At the r2SCAN ΔSCF level, a Zn atom (neighbours O at 1.97, 1.99 and 2.03 Å; H at 1.54 Å; nearest metal Zn at 2.97 Å; 1.54 Å from the defect) at an O vacancy with one H 2.6 Å away (charge -1; as H on metal; the missing O was bonded to 2 In and 2 Zn; the metals nearest to the vacant site are In at 1.6 Å, In at 1.9 Å, Zn at 2.6 Å, Zn at 2.7 Å and Zn at 2.9 Å) in a-In–Ga–Zn–O with cation ratio In:Ga:Zn = 5:1:6 (remark: not checked against measurements; a learned potential made the glass; it may ionize in a larger cell; metals trap two of the electrons, and in HSE06 such forms are almost never as stable as charge +1; without the cell's charged background, about 0.2 eV higher per unit of positive charge) shows a Zn 2p BE shift vs. mean Zn BE of the defect-free film of 0.14 eV.